compound	symmetry	case	theory	remark	ρ(300 K) [μΩ cm]	experimental value
cubic Li2AuSi	F-43m, No. 216	-	PBEsol	-	9.6	-
tetragonal Mg3Cu4Al	P4/mmm, No. 123	-	PBEsol	-	6.2	-
tetragonal BaPt2Al2	I4/mmm, No. 139	-	PBEsol	-	16.0	-
TaNbWMo	F-43m	-	r2SCAN	-	4.9	-
Cu	Fm-3m	-	r2SCAN	-	1.7	resistivity = 1.67 μΩ cm (pure copper)
tetragonal Hf3RuIn2	P4/mmm, No. 123	-	r2SCAN	-	94.2	-
L12 PtPd3	Pm-3m	-	PBEsol	-	8.8	-
tetragonal Mg6LaHf	P4/mmm, No. 123	-	PBEsol	-	31.3	-
L10 PtCd	-	-	r2SCAN	-	3.7	-
tetragonal CuPt3	P4/mmm, No. 123	-	r2SCAN	doubtful	12.6	-
TiRu7	Cmm2	-	r2SCAN	-	28.3	-
hexagonal Zr3Ti3CoSe2	P-62m, No. 189	-	r2SCAN	-	66.2	-
tetragonal BaPtGe3	I4mm, No. 107	-	r2SCAN	-	21.0	-
orthorhombic Pt2B	Pnnm, No. 58	-	PBEsol	-	12.9	-
rhombohedral Sr2CuSi	R3m, No. 160	-	PBEsol	-	52.1	-
tetragonal TaRh4Al5	P4/mmm, No. 123	in the unit cell of TaNi4Al5	PBEsol	-	9.5	-
tetragonal PtPdZn	I4mm, No. 107	-	r2SCAN	-	3.8	-
TaW3	P4/nmm	-	PBEsol	-	3.8	-
IrPtSi2	Pmn21	-	PBEsol	-	26.2	-
rhombohedral BaSrCuGe	R3m, No. 160	-	r2SCAN	-	58.6	-
trigonal TiVCSi	P-3m1, No. 164	-	PBEsol	-	15.3	-
tetragonal ScPd2Sb	I4/mmm, No. 139	-	PBEsol	doubtful	75.6	-
Ag3Zn	P63/mmc	-	PBEsol	-	4.6	-
tetragonal TaV2	I4/mmm, No. 139	in the unit cell of ZrV2	PBEsol	doubtful	47.6	-